DFT results

diffusion of the B interstitial or interstitialcy along the Σ19 (331)[1-10] symmetric tilt grain boundary in diamond-cubic Si, charge 0 / HSE06 hybrid DFT (remark: not checked against measurements; a filled level lies in the conduction band, so the defect's own charge may not be the cell's) / excess migration barrier over bulk for the easiest direction: 0.91 eV / migration barrier in the easiest direction minus the bulk's, plus the segregation energy: -0.18 eV
diffusion of the interstitial C along the coincidence interface of Si-terminated CoSi2(111) with Si-terminated 3C-SiC(111), coincidence-site match of 9:13 surface cells, θ = 13.9°, SiC strain 1.5%, 1.5% / DFT (PBEsol) (remark: the same calculation in r2SCAN missed its lab check; an idealized interface; the defect's lowest form includes an antisite, and might come apart; some host atoms leave their sites in the lowest form) / excess migration barrier over bulk for the easiest direction: 1.31 eV / migration barrier in the easiest direction minus the bulk's, plus the segregation energy: -0.37 eV
in-plane migration of the substitutional Co plus Al-site vacancy pair along the Σ3 (111)[1-10] symmetric tilt boundary of IrAl with the CsCl structure / r2SCAN meta-GGA (remark: not checked against measurements; the defect probably lies lower away from the boundary; its electronic state is unsure) / excess migration barrier over bulk for the easiest direction: -1.69 eV / migration barrier in the easiest direction minus the bulk's, plus the segregation energy: 0.60 eV